Simulation summary

| Crystal | Case | Theory | Remark | Result |
|---|---|---|---|---|
| bare Ru(0001) | tris(acetylacetonato)ruthenium adsorbed on a full inhibitor layer of acetic acid (bound by AcOH → C2H3O2* + ½ H2; 7.6 per nm²), 1.57 nm² cell | r2SCAN+rVV10 | - | closest H···H contact between the adsorbed molecule and the inhibitor layer 2.18 angstrom; z-position of the precursor Ru relative to the top heavy atom of the undisturbed layer 4.6 angstrom; net molecular charge in the adsorbed state (Bader partitioning) -0.16 e |
| clean W(110) surface | ZrCl4 adsorbed on a full inhibitor layer of butanethiol (bound by BuSH → C4H9S* + ½ H2; 6.1 per nm²), less one molecule per cell,, 1.48 nm² cell | transition-state theory on optB88-vdW//r2SCAN+rVV10 | not checked against measurements; it binds more strongly between the inhibitors; rates may be too high at low temperature; the reference layer relaxed to a lower form; with estimated vibrations | kB T² d ln k_des/dT for molecular desorption at 250 °C 0.52 eV; log10 k_des (k_des in s⁻¹) for desorption of the intact molecule at 150 °C 10.2; log10 k_des (k_des in s⁻¹) for desorption of the intact molecule at 250 °C 11.4; log10 k_des (k_des in s⁻¹) for desorption of the intact molecule at 350 °C 12.2 |
| H-terminated Si(110) (one H per top-layer Si atom) | reaction Ru(tmm)(CO)3 → Ru(tmm)(CO)2* + CO (Ru(tmm)(CO)3 = tricarbonyl(trimethylenemethane)ruthenium), 1.25 nm² cell, gas at 10 Pa | transition-state theory on ωB97M-V//r2SCAN+rVV10 | not checked against measurements | log10 of the rate coefficient for desorption of the gaseous product in s⁻¹ at 250 °C 12.9 |
| bare TiN(100) | reaction [C4H10N]* + MoO2Cl2 → Cl* + [C4H10N]MoO2Cl* at a full inhibitor layer of butylamine (bound by BuNH2 → C4H10N* + ½ H2; 5.6 per nm²), less one molecule per cell,, 1.78 nm² cell | rev-vdW-DF2//r2SCAN+rVV10 | not checked against measurements; in the adsorbed product the ligand only bridges to the surface | final-state energy with products adsorbed, relative to reactants at infinite separation -4.07 eV |
| amorphous SiO2 with 4.1 OH per nm² | reaction [C8H17O3P]H* + HfCp(NMe2)3 → [C8H17O3P]Hf(C5H5)(NMe2)2* + HNMe2 (HfCp(NMe2)3 = (cyclopentadienyl)tris(dimethylamido)hafnium) at a full inhibitor layer of octylphosphonic acid (bound by OctPO3H2 + OH* → PC8H18O3* + H2O; 4.1 per nm²), 1.45 nm² cell | r2SCAN+rVV10 | not checked against measurements; from a constrained structure, not a true saddle; one patch of a glass that a learned potential made; the slab has a lower form | ETS relative to the separated reactants 3.76 eV; surface reaction barrier starting from the adsorbed state 4.44 eV |
| bare Cu(111) | reaction Si(NCO)4 → Si(NCO)3* + NCO* at a full inhibitor layer of aniline (bound by aniline → C6H6N* + ½ H2; 5.4 per nm²), 1.48 nm² cell, gas at 10 Pa | transition-state theory on rev-vdW-DF2//r2SCAN+rVV10 | not checked against measurements; a surface atom is drawn up, over an unknown barrier; from a constrained structure, not a true saddle; its electronic state is in doubt; the final products' energy is unknown; with estimated vibrations | log10(net TOF / s⁻¹) at 150 °C, without competing reactions -36.7; log10(net TOF / s⁻¹) at 250 °C, without competing reactions -30.1; log10(net TOF / s⁻¹) at 350 °C, without competing reactions -25.5 |
| a-HfO2 (6.7 OH/nm²) | reaction Hf(NMe2)4 → HfC8H24N4(H)* (in which the surface's O-H bond parts, with what it took from the surface in brackets; Hf(NMe2)4 = tetrakis(dimethylamido)hafnium) at a full inhibitor layer of imidazole (bound by imidazole + OH* → C3H3N2* + H2O; 3.3 per nm²), less one molecule per cell,, 1.19 nm² cell, gas at 10 Pa | transition-state theory on rev-vdW-DF2//r2SCAN+rVV10 | not checked against measurements; from a constrained structure, not a true saddle; one patch of a glass that a learned potential made; the product can fall back, so it assumes a further step that takes 1 s; with estimated vibrations | log10(net TOF / s⁻¹) at 150 °C, without competing reactions 0.3; log10(net TOF / s⁻¹) at 250 °C, without competing reactions -3.8; log10(net TOF / s⁻¹) at 350 °C, without competing reactions -6.5 |
| amorphous WO3 surface bearing 4.1 OH groups per square nanometer, a model of the native oxide on W metal | reaction O-H* + HfCl4 → O-HfCl3* + HCl at a full inhibitor layer of butylphosphonic acid (bound by BuPO3H2 + OH* → PC4H10O3* + H2O; 1.4 per nm²), less one molecule per cell,, 1.46 nm² cell, gas at 10 Pa | transition-state theory on ωB97M-V//r2SCAN+rVV10 | not checked against measurements; one patch of a glass that a learned potential made; with estimated vibrations | log10(net TOF / s⁻¹) at 150 °C, without competing reactions 4.1; log10(net TOF / s⁻¹) at 250 °C, without competing reactions 4.1; log10(net TOF / s⁻¹) at 350 °C, without competing reactions 3.8 |
| wz-CoO(0001) with 5.7 bridging OH nm⁻², as a model of the native oxide on cobalt | reaction Hf(NO3)4 → Hf(NO3)3* + NO3*, 1.40 nm² cell | rev-vdW-DF2//r2SCAN+rVV10 | not checked against measurements; this method nearly closes the oxide's gap | final-state energy with products adsorbed, relative to reactants at infinite separation -2.63 eV |
| clean Mo(110) surface | reaction [C5H13O2Si]* + Ru(tmm)(CO)3 → [C5H13O2Si]Ru(tmm)(CO)2* + CO (Ru(tmm)(CO)3 = tricarbonyl(trimethylenemethane)ruthenium) at a full inhibitor layer of trimethoxy(propyl)silane (bound by Si(nPr)(OMe)3 → SiC5H13O2* + CH2O* + ½ H2; 2.0 per nm²), 1.54 nm² cell, gas at 10 Pa | transition-state theory on r2SCAN+rVV10 | not checked against measurements; from a constrained structure, not a true saddle; the final products' energy is unknown; with estimated vibrations | log10(net TOF / s⁻¹) at 150 °C, without competing reactions -18.8; log10(net TOF / s⁻¹) at 250 °C, without competing reactions -15.8; log10(net TOF / s⁻¹) at 350 °C, without competing reactions -13.7 |
| bare cubic TaN(100), distorted | MoOF4 adsorbed, 1.54 nm² cell, gas at 10 Pa | transition-state theory on rev-vdW-DF2//r2SCAN+rVV10 | not checked against measurements; a structure isn't fully relaxed; its electronic state is in doubt; the ideal slab's distortion is peculiar to this cell | log10 of the fractional coverage of physisorbed or chemisorbed intact molecules in equilibrium with the gas at 250 °C, not counting reactions 0.0 |
| clean Pt(111) surface | MoCl5 adsorbed on a full inhibitor layer of butanal (bound by butanal → C4H7O* + ½ H2; 5.4 per nm²), less one molecule per cell,, 1.67 nm² cell | transition-state theory on r2SCAN+rVV10 | not checked against measurements; it binds more strongly between the inhibitors; rates may be too high at low temperature; the adsorbed precursor is ionized, so this holds only at about one per cell; the reference layer relaxed to a lower form; with estimated vibrations | kB T² d ln k_des/dT for molecular desorption at 400 °C 1.04 eV; log10 of the frequency factor for molecular desorption in s⁻¹ at 400 °C 16.8; log10 k_des (k_des in s⁻¹) for desorption of the intact molecule at 250 °C 6.8; log10 k_des (k_des in s⁻¹) for desorption of the intact molecule at 400 °C 9.1; log10 k_des (k_des in s⁻¹) for desorption of the intact molecule at 550 °C 10.5 |